| crystal | method | remark | result |
|---|---|---|---|
| reaction Al(N(CH3)2)2I* → Al(N(CH3)2)2* + I* on Al/Cu-terminated η2-CuAl(001) (axes b < c < a) | harmonic transition-state theory on rev-vdW-DF2 | this method missed its lab check on barriers | lg(k_fwd/s⁻¹) at 200 °C 6.4; lg(k_fwd/s⁻¹) at 300 °C 7.6; lg(k_fwd/s⁻¹) at 400 °C 8.4; log10 of the reverse rate constant in s⁻¹ at 300 °C, per site at unit coverages 6.6; log10 γ at 300 °C, γ = reaction probability per gas-surface collision 0.0 |
| the reaction Ru(C2H5)F4* + H* → RuF4* + C2H6* on Al/Ru-terminated RuAl(110) | harmonic transition-state theory on r²SCAN+rVV10//rev-vdW-DF2 | the same calculation in rev-vdW-DF2 missed its lab check on barriers; the energy of spin polarization is rev-vdW-DF2's; only an estimate, as no saddle converged; the slab's lower magnetic state isn't used | log₁₀(k_1/s⁻¹), forward step, per site with θ = 1 for each adsorbed reactant, T = 200 °C -9.1; log₁₀(k_1/s⁻¹), forward step, per site with θ = 1 for each adsorbed reactant, T = 300 °C -5.0; log₁₀(k_1/s⁻¹), forward step, per site with θ = 1 for each adsorbed reactant, T = 400 °C -2.2; log10 of the reverse rate constant in s⁻¹ at 300 °C, per site at unit coverages -5.5 |